Simulation summary

An O atom (in C4H8O; bonded to C, and to Si of the surface) of reacted butanal (inserted into a surface Si-O bond) on SiO$_2$ (amorphous, 4.1 surface F per nm²) (surface coverage 0.69 nm⁻²) was studied in PBEsol ΔSCF on r2SCAN+rVV10 geometries (remark: not checked against measurements; one small patch, and a learned potential made the glass; the surface is metastable, as it has a lower form; other products may be lower), where its core-level O 1s binding-energy shift (relative to O bonded to C in gaseous butanal) equals 0.16 eV. Within r2SCAN ΔSCF on HSE06 geometries, an O atom (bonded to 2 Si at 1.63 to 1.67 Å with an angle of 135°; 2.4 Å from the defect's centre; 0.4 Å into the Si from the interface) at an O vacancy (charge 0; 1.4 Å into the amorphous SiO2 from the interface) in a stack of SiO2 on Si(001) (remark: atoms' shifts narrowly missed their lab check; one small model of the interface) is found to have a ΔE$_B$(O 1s) relative to the same atom in the defect-free system of 0.08 eV. An O atom (neighbours Zn at 1.94 Å (which has 4 O), Zn at 2.07 Å (4 O), Zn at 2.10 Å (4 O), In at 2.18 Å (4 O); 1.91 Å from the defect) at an O vacancy holding one H (charge -1; as H on metal; the missing O was bonded to 4 Zn; nearest metals Zn at 1.9 Å, Zn at 2.1 Å, Zn at 2.1 Å, Zn at 2.8 Å and Zn at 3.0 Å) in amorphous mixed oxide of indium, gallium and zinc in the atomic proportions 1:1:4 was studied in r2SCAN ΔSCF (remark: not checked against measurements; a learned potential made the glass; it may ionize in a larger cell; metals trap two of the electrons, and in HSE06 such forms are almost never as stable as charge +1; without the cell's charged background, about 0.2 eV higher per unit of positive charge), where its O 1s core-level binding energy shift relative to the O average in the defect-free film equals -0.89 eV. An O atom (neighbours Ga at 1.98 Å (which has 4 O), In at 2.13 Å (5 O), Zn at 2.16 Å (5 O), In at 2.20 Å (5 O); 2.27 Å from the defect) at an O vacancy (charge +2; the missing O was bonded to 1 In, 2 Ga and 1 Zn; nearest metals Ga at 2.3 Å, In at 2.4 Å, Ga at 2.5 Å, Ga at 2.8 Å and Zn at 2.9 Å) in am-InGaZnO$_4$ was studied in r2SCAN ΔSCF (remark: not checked against measurements; a learned potential made the glass; without the cell's charged background, about 0.2 eV higher per unit of positive charge), where its O 1s core-level binding energy shift relative to the O average in the defect-free film equals 0.35 eV. An O atom (bonded to 3 Al at 1.76 to 1.84 Å; 1.9 Å into the amorphous Al2O3 from the interface) in a stack of amorphous Al2O3 on monolayer MoS2 was studied in HSE06 ΔSCF on HSE06+D3(BJ) geometries (remark: atoms' shifts narrowly missed their lab check; one small model of the interface), where its O 1s chemical shift from the average binding energy in the bulk-like region of the amorphous Al$_2$O$_3$ equals 0.19 eV. Within r2SCAN ΔSCF on HSE06 geometries, an O atom (bonded to 1 C at 1.45 Å and 1 Si at 1.62 Å with an angle of 126°; 0.6 Å into the amorphous SiO2 from the interface at the C face (000-1) of 4H-SiC) in a stack of SiO$_2$ on the basal planes of 4H-SiC (remark: atoms' shifts narrowly missed their lab check; one small model of the interface) is found to have an O 1s chemical shift from the average binding energy in the bulk-like region of the amorphous SiO$_2$ of -0.39 eV. An O atom (of a hydroxyl; neighbours Ga at 1.88 Å (which has 5 O), Ga at 2.08 Å (6 O); H at 0.968 Å; 0.97 Å from the defect) at interstitial H (charge -1; as a hydroxyl; nearest metals Ga at 2.4 Å, Ga at 2.4 Å, Ga at 2.8 Å, Ga at 3.2 Å and Ga at 3.4 Å) in am-Ga$_2$O$_3$ was studied in HSE06 ΔSCF on r2SCAN geometries (remark: a learned potential made the glass; metals trap two of the electrons, and in HSE06 such forms are almost never as stable as charge +1; includes a lasting rearrangement of the glass; without the cell's charged background, about 0.2 eV higher per unit of positive charge), where its O 1s core-level binding energy shift relative to the O average in the defect-free film equals 0.87 eV. An O atom (bonded to 2 Zr at 2.03 to 2.10 Å and 1 Hf at 2.15 Å; 5.8 Å into the orthorhombic Hf0.5Zr0.5O2 from the interface) in a stack of orthorhombic Hf0.5Zr0.5O2(100) on amorphous SiO2 was studied in HSE06 ΔSCF (remark: atoms' shifts narrowly missed their lab check; one small model of the interface; the alloy is an ordered stand-in), where its ΔBE(O 1s) vs. the o-Hf$_{0.5}$Zr$_{0.5}$O$_2$ interior mean equals -0.11 eV. An O atom (of a hydroxyl; neighbours In at 2.17 Å (which has 5 O), In at 2.30 Å (6 O), In at 2.52 Å (6 O); H at 0.992 Å; 0.99 Å from the defect) at interstitial H (charge -1; as a hydroxyl; nearest metals In at 2.6 Å, Ga at 2.7 Å, In at 2.8 Å, In at 2.9 Å and In at 2.9 Å) in amorphous In-Ga-Zn oxide (In:Ga:Zn = 2:2:1) was studied in r2SCAN ΔSCF (remark: a learned potential made the glass; the structure isn't a minimum in HSE06; metals trap two of the electrons, and in HSE06 such forms are almost never as stable as charge +1; includes a lasting rearrangement of the glass; without the cell's charged background, about 0.2 eV higher per unit of positive charge), where its O 1s core-level binding energy shift relative to the O average in the defect-free film equals 0.61 eV. Within HSE06 ΔSCF on r2SCAN geometries, a silicon-on-zirconium substitution next to a vacant oxygen site in monoclinic ZrO$_2$ (charge +2, on the O site with 4 Zr at 2.15 to 2.27 Å and the O site with 3 Zr at 2.05 to 2.16 Å, atom: O with 1 Si at 1.70 Å and 2 Zr at 2.17 to 2.69 Å, part of the defect) (remark: such values missed their lab check) is found to have a ΔE$_B$(O 1s) relative to the perfect-crystal O site average of 1.18 eV. An O atom (bonded to 2 Al at 1.79 to 1.80 Å, 1 Zn at 2.02 Å and 1 In at 2.41 Å; 3.2 Å from the defect's centre; 0.7 Å into the amorphous In3GaZn2O8 from the interface) at an O vacancy with added NH (charge +3; spin moment 1 μB; 1.0 Å into the amorphous In3GaZn2O8 from the interface) in a stack of amorphous Al$_2$O$_3$/amorphous In$_3$GaZn$_2$O$_8$ heterostructure was studied in r2SCAN ΔSCF on HSE06 geometries (remark: atoms' shifts narrowly missed their lab check; one small model of the interface; the mean of any spin-split line; includes a wider rearrangement of the stack; atoms move off their sites), where its ΔBE(O 1s) vs. the interior mean of defect-free amorphous In$_3$GaZn$_2$O$_8$ equals 1.89 eV. Within PBEsol ΔSCF on HSE06 geometries, an O atom (bonded to 2 Si at 1.62 Å with an angle of 146°; 2.5 Å into the amorphous SiO2 from the Si/SiO2 interface at the channel's upper face) in a stack of HfO$_2$/SiO$_2$/Si(001) (remark: atoms' shifts narrowly missed their lab check; one small model of the interface) is found to have an O 1s core-level shift relative to the mean binding energy inside the amorphous SiO$_2$ on the channel's top face of 0.01 eV, an oxygen 1s chemical shift excluding final-state screening, referred to the average photoemission line inside the amorphous SiO$_2$ on the upper surface of the channel of -0.04 eV and a final-state term of ΔBE(O 1s) vs. avg. BE inside a-SiO$_2$ on the channel's top side of 0.05 eV. An O atom (neighbours Ga at 1.84 Å (which has 4 O), Zn at 1.91 Å (4 O), In at 2.16 Å (5 O); 3.35 Å from the defect) at interstitial H (charge -1; as H on metal; nearest metals In at 1.8 Å, Zn at 2.3 Å, In at 2.8 Å, Zn at 3.0 Å and Zn at 3.1 Å) in amorphous mixed oxide of indium, gallium and zinc in the atomic proportions 4:2:3 was studied in r2SCAN ΔSCF (remark: not checked against measurements; a learned potential made the glass; usually not the lowest form at this charge; without the cell's charged background, about 0.2 eV higher per unit of positive charge), where its O 1s core-level binding energy shift relative to the O average in the defect-free film equals 0.58 eV. An O atom (of a hydroxyl; neighbours In at 2.17 Å (which has 5 O), In at 2.23 Å (6 O); H at 0.991 Å; 0.99 Å from the defect) at interstitial H (charge -1; as a hydroxyl; nearest metals In at 2.6 Å, In at 2.8 Å, Ga at 2.9 Å, Ga at 3.0 Å and Ga at 3.4 Å) in amorphous indium-gallium oxide (1:2 In:Ga) was studied in LAK ΔSCF on r2SCAN geometries (remark: a learned potential made the glass; metals trap two of the electrons, and in HSE06 such forms are almost never as stable as charge +1; without the cell's charged background, about 0.2 eV higher per unit of positive charge), where its O 1s core-level binding energy shift relative to the O average in the defect-free film equals 0.30 eV. Within PBEsol ΔSCF on r2SCAN+rVV10 geometries, an O atom (in C2H5O; bonded to C, and to Si of the surface) of reacted Si(OEt)4 (split into C6H15O3Si (on Si) and C2H5O (on Si)) on bare Si(100) slab with p(2×2) dimer buckling (surface coverage 0.85 nm⁻²) (remark: not checked against measurements; other products may be lower) is found to have an O 1s BE shift from O bonded to C and Si in TEOS vapor of -0.94 eV. An O atom (bonded to 1 Ti at 1.77 Å and 1 Hf at 1.93 Å with an angle of 145°; 2.9 Å from the defect's centre; 1.8 Å into the monoclinic HfO2(010) from the electrode's outer plane) at Al on Hf's site (3.3 Å into the monoclinic HfO2(010) from the electrode's outer plane) in a stack of TiN(001)/monoclinic HfO$_2$(010)/TiN(001) capacitor with excess oxygen (3.7 atoms/nm²) was studied in r2SCAN ΔSCF (remark: atoms' shifts narrowly missed their lab check; one small model of the interface; the shift's zero is unsure by a few tenths of an eV), where its ΔBE(O 1s) vs. the defect-free m-HfO$_2$(010) mean at 3–5.5 Å from the metal equals -1.18 eV.